IGZO (space group P2/m, No. 10), Li–F complex (Li_Zn–F_i), no cation disorder, net spin moment per supercell 2 μB in charge state 0 and 1 μB in charge state -1
functional: r²SCAN
remark: the same atoms are lower as another defect; such values missed their lab check
effective vibrational energy ħΩ of the charge 0 state along the 0/-1 configuration coordinate: 21 meV
Franck–Condon shift d_FC in charge state -1, from the geometry of charge state 0: 0.69 eV
Huang–Rhys factor in charge state -1, starting from the geometry of charge state 0: 20
effective vibrational energy ħΩ of the charge -1 state along the 0/-1 configuration coordinate: 26 meV
PL FWHM (0 K, electron capture, initial charge 0): 0.33 eV

bixbyite In2O3 (space group Ia-3), Ca on In's site, on the In site with 6 O neighbours at a mean 2.18 Å, net spin 2 μB at charge +1 and 1 μB at charge 0
functional: HSE06
remark: the same atoms are lower as another defect; such values missed their lab check
effective vibrational energy ħΩ of the charge +1 state along the +1/0 configuration coordinate: 23 meV
Franck–Condon shift d_FC in charge state 0, from the geometry of charge state +1: 1.22 eV
Huang–Rhys factor in charge state 0, starting from the geometry of charge state +1: 34
effective vibrational energy ħΩ of the charge 0 state along the +1/0 configuration coordinate: 32 meV
PL FWHM (0 K, electron capture, initial charge +1): 0.51 eV